First-principles data

Crystal & Symmetry & System & experiment & Method & Remark & Result \\
\hline
CoFe & R-3m & - & CoFe (Pm-3m): saturation moment per atom 2.4 μB (nearly complete atomic order) & PBE & - & net magnetic moment μ 0.0 μ_B/atom \\
La2FeAlO6 & R-3 & uniaxial strain ε = +2.4% along [1-100] & - & PBEsol & doubtful: the cells may be in different spin or electronic states, so their differences needn't come from the stated change & net magnetic moment μ 0.5 μ_B/atom \\
YFe5 & P6/mmm & -1% biaxial strain in the (0001) plane & - & PBE & - & net magnetic moment μ 1.5 μ_B/atom \\
TaSi4C2Ge3 & R3m & - & - & rev-vdW-DF2 & - & volumetric mass density 5.513 g/cm^3; nearest-neighbor distance averaged over all atoms 2.161 Å; lattice parameter along the a axis 3.059 Å; cell parameter along the c axis 59.66 Å; average distance from the Ta site to its first coordination shell 2.362 Å \\